Simulation summary

ordered W0.5Mo0.5S1.5Se0.5, Br incorporated on the Se sublattice in a sheet, 1 in every 6 substituted | LDA (remark: doubtful: it includes the strain energy of another functional's geometry) | substitution energy: 1.10 eV
CoAl4 in I4/mmm, Si incorporated on the Al sublattice (12-fold site), 1 in every 36 substituted | mBEEF (remark: doubtful: it includes the strain energy of another functional's geometry) | substitution energy: 0.61 eV
InTe in Fm-3m, Sc incorporated on the In sublattice, 1 in every 16 substituted | PET-OMAD-S (machine-learned potential) | substitution energy: -1.91 eV
CsYbCl3 in R-3m, Ba incorporated on the Cs sublattice, 1 in every 7 substituted | HSE06 (remark: doubtful: it includes the strain energy of another functional's geometry) | substitution energy: 2.16 eV